Calculated properties

compound  symmetry  method  result
Ca2PdZn2P3  P63/mmc  r2SCAN  colour CIELAB (L*) 62; colour CIELAB (a*) 5; colour CIELAB (b*) -5; colour CIELAB (C*) 8
BaZnGa<sub>2</sub>Ge  Imm2, No. 44  r2SCAN  elastic constant (C44) 41.4 GPa; elastic constant (C55) 44.3 GPa; elastic constant (C66) 40.1 GPa
Y<sub>3</sub>InO  P1, No. 1  r²SCAN+rVV10  nearest neighbours (Y–O) 2.18 Å; nearest neighbours (In–In) 2.99 Å
ordered Cs<sub>1.5</sub>Rb<sub>0.5</sub>AuP  Pm, No. 6  r²SCAN+rVV10 shifted to the HSE06 gap  calculated onset above band gap 0.25 eV; onset of direct absorption at 10 per μm 2.14 eV; direct absorption at 589 nm 8.6 per μm; efficiency of an ideal solar cell 0.5 μm thick by direct absorption 25.0 %